Crystal & Space group & Method & Remark & Heat of formation [eV atom⁻¹] \\
\hline
Ta₂NbGe₆ & No. 21 & r²SCAN+rVV10 & doubtful: it includes the strain energy of another functional's geometry & -0.27 \\
AgAlS₂ & No. 156 & DFT (PBE) & doubtful: it includes the strain energy of another functional's geometry & -0.72 \\
YSc5N6 & P-3m1 & DFT (PBE) & - & -1.86 \\
In₄AlP₃As₂ & No. 160 & DFT (PBE) & - & -0.29 \\